Calculated properties

## amorphous InGaZnO4 quenched at 270 K/ps, O atom (bonded to 1 In, 2 Ga and 1 Zn; 3.71 Å from the defect) at interstitial H (charge -1; as H on metal; nearest metals Ga at 1.7 Å, In at 2.0 Å, In at 2.7 Å, Ga at 3.1 Å and Ga at 3.1 Å)
LAK on r2SCAN geometries results
remark: such values missed their lab check; a learned potential made the glass; usually not the lowest form at this charge
¹⁷O C_Q: -2.52 MHz